{"formula": "reaction Rh(cod)(Cp)* → Rh(cod)* + (Cp)* on Rh(211) precovered with 11.2 H per nm²", "case": "1.78 nm² cell, cod: 1,5-cyclooctadiene", "xc": "rev-vdW-DF2", "remark": "the barrier may be too high, as the path starts above the reactants' lowest state", "rhodium-carbon distance in the activated complex (bond being broken) [Å]": 2.54, "imaginary frequency of the transition state (magnitude, rigid slab) [cm⁻¹]": 124, "net Bader charge of the adsorbate at the transition state [e]": -0.02, "ZPVE correction to the forward barrier height [eV]": -0.09}